DFT results

compound & symmetry & case & theory & remark & result \\
\hline
bare anatase TiO2(101) & - & ordered monolayer of the phosphonic acid C12H24F3O3P (R-PO(OH)2 → RPO3H* + H*, R = 12,12,12-trifluorododecyl, H* on a surface anion) & optB88-vdW on rev-vdW-DF2 geometries & not checked against measurements; a small difference, which magnifies errors & reaction energy per added molecule (on going from 2.58 to 3.45 per nm², negative if favourable) -3.4 eV \\
(101)-oriented alpha-cristobalite SiO2 with 4.9 Q3 Si-OH surface sites per nm² & - & band of the O-H stretch of weakly hydrogen-bonded OH bonded to Si (the higher in wavenumber of 2 such; 2 modes per cell) at the reacting site after the step O-MoOCl3* + H → O-MoOCl2* + HCl (earlier: MoOCl4 binds at O-H and loses Cl as HCl), 1.6 nm² supercell & rev-vdW-DF2 & such values missed their lab check in r2SCAN+rVV10; the product may have lower forms & harmonic wavenumber (intensity-weighted mean) 3610 cm-1 \\
initially bare α-Al2O3(0001), after replacing 7.3 O per nm² by S & - & surface unit cell of 1.37 nm² & RPBE//r2SCAN+rVV10 & a rebuilt layer, which a real surface needn't reach & shift of the vacuum level from the unmodified surface (against the potential deep in the slab) 1.62 eV \\
4H-carborundum & P6_3mc, no. 186 & pair made of a vanadium dopant on a Si site and a Si monovacancy, 4H polytype, charge -1, spin 1, on the hexagonal site of Si and the quasi-cubic site of Si, about Cs symmetry, nucleus: Si with 4 C at 1.84 to 1.90 Å, 1.84 Å from the atom with the most spin, mean of 2 alike & HSE06 & the isotropic part lacks core polarization & isotropic ²⁹Si hyperfine coupling a 12.8 MHz; axial ²⁹Si hyperfine coupling b (A∥ = a + 2b) -0.43 MHz \\
RuAl & Pm-3m & Ga on Ru's site, rich limits set by the pure elements or spontaneous vacancies, ignoring other compounds & optB86b-vdW on r2SCAN geometries & not checked against measurements & solution energy (Ru-rich, Ga from bulk Ga) 0.45 eV; solution energy (Al-rich, Ga from bulk Ga) -0.81 eV \\
bare AlAs(110) & - & reaction GaCl3(g) → GaCl2* + Cl* (dissociative adsorption; GaCl2 goes to the As atom and Cl to the Al atom) at two bonded surface atoms (bare Al and bare As), 1.36 nm² surface cell & r2SCAN+rVV10 & the saddle may be that of another motion; charges from the smooth valence density & Bader charge of the reacting As atom at the transition state -1.43 e; Bader charge of the reacting Al atom at the transition state 2.10 e; Bader charge of the reacting Ga atom at the transition state 1.12 e; Bader charge of the reacting Cl atom at the transition state -0.82 e \\
H3O⁺-assisted hydrolysis of Ge(OGeH3)2(OH)–OGeH3 (a cluster mimicking GeO2) at the Ge–O bond in water & - & extra explicit waters: 3, etchant: 1 M, mechanism: associative & LC-ωPBE-D3(BJ)/SMD//B3LYP-D4 & this method missed its lab check; in ωB97M-V/SMD it lies below a neighboring minimum, so is no barrier from that side; probably too high, as the hydronium must stay beside the bond & Gibbs energy of the second transition state relative to the separated reactants (H transfer, 25 °C) 49.7 kJ/mol \\
amorphous Ga-Zn mixed oxide with a molar Ga-to-Zn ratio of 5:1 & - & Ga atom (bonded to 4 O; to 5 O without the defect; 2.13 Å from the defect) at an O vacancy holding one H (charge +1; as H on metal; the missing O was bonded to 3 Ga; nearest metals Ga at 1.9 Å, Ga at 2.0 Å, Ga at 2.1 Å, Ga at 3.0 Å and Ga at 3.5 Å) & r2SCAN & such values missed their lab check; a learned potential made the glass & quadrupole coupling C_Q of ⁷¹Ga -21.9 MHz; field-gradient asymmetry η 0.69 \\
monoclinic hafnium(IV) oxide & P2_1/c, no. 14 & La–H defect pair (La_Hf–H_i), minimum-energy configuration at every charge state & HSE06 & not checked against measurements & relaxation volume (charge -2, Fermi level at the valence band top) 15.0 Å³; relaxation volume (charge -2, Fermi level at the conduction band bottom) 14.9 Å³; slope of the formation energy with tensile biaxial strain in the (001) plane (charge -2, Fermi level at the valence band top) -277 meV/%; slope of the formation energy with tensile strain under uniaxial stress along [100] (charge -2, Fermi level at the valence band top) -125 meV/% \\
indium monoarsenide & F-43m, no. 216 & relaxed [111] tensile loading at a fixed hydrostatic pressure of −2 GPa, stress and strain measured from equilibrium at that pressure & r2SCAN & - & distance between the In-As neighbours that the load stretches most (at 12.5% tensile strain) 2.970 Å; distance between the In-As neighbours that the load stretches most (at 14.1% tensile strain) 3.036 Å; distance between the In-As neighbours that the load stretches most (at 15% tensile strain) 3.073 Å; distance between the In-As neighbours that the load stretches most (at 16.2% tensile strain) 3.137 Å; distance between the In-As neighbours that the load stretches most (at 17.5% tensile strain) 3.202 Å \\
alpha-AlF3 & R-3c & Pb on Al's site & r2SCAN & - & unpaired electrons (charge +1) 0.0; unpaired electrons (charge 0) 1; unpaired electrons (charge -1) 0.0; local moment on the Pb atom (charge 0, in its PAW sphere) 0.40 μB \\
zirconium(III) nitride & Fm-3m, no. 225 & unsupported (111) film with a thickness of 3.04 nm, made, 23 atomic layers, symmetric Zr termination & PBEsol on rescaled r2SCAN geometries & functionals differ widely on its moments; another spin state competes & density of states at the Fermi level 0.470 states/(eV atom) \\